Task: estimate the SCAN result for Ti$_{2}$CSn MAX phase.
Answer: density of states within about 0.2 eV of the Fermi level 0.427 states/eV per atom

Q: What does DFT-LDA give for trigonal Ge$_{2}$Pb$_{3}$C$_{3}$Sn$_{2}$ in P3m1?
A: The density of states within about 0.2 eV of the Fermi level is 0.220 states/eV per atom.

Task: estimate the DFT (PBEsol) result for monoclinic TaNb$_{3}$V$_{2}$C$_{3}$ in Cm (+2.25% [001]/[010] shear strain).
Answer: density of states within about 0.2 eV of the Fermi level 0.406 states/eV per atom, energy relative to the unstrained cell 1.924 meV/atom and shear stress 2.135 GPa

Task: estimate the optB88-vdW result for Sn2GeSi5 in P3m1.
Answer: density of states within about 0.2 eV of the Fermi level 0.192 states/eV per atom